Compound & Space group & Functional & Volume [Å³ per atom] \\
\hline
LiCu₃O₂ & Ibam & r2SCAN & 11 \\
Ta2ZnC & P63/mmc & PBEsol & 14 \\
VSbO₄ & Pmn2₁ & PBEsol & 17 \\
NaTaXe2Cl6 & Fm-3m & r²SCAN+rVV10 & 30 \\
Zn₂SeCl₂ & I-4m2 & r²SCAN+D4 & 23 \\
TmHg₂Zn & Fm-3m & PBEsol & 20 \\
SrIr₂As₂ & I4/mmm & r²SCAN+rVV10 & 20 \\
LiNbSi₂P₄ & P6₃/mmc & r²SCAN+rVV10 & 18 \\
CuSi₄P₃ & R3m & r2SCAN & 18 \\
ScMg₆AlB₄ & P-6m2 & PBEsol & 15 \\
stannite Cu₂CdSiTe₄ & I-42m & r²SCAN+rVV10 & 28 \\
BaNiPH & P4/mmm & r2SCAN & 19 \\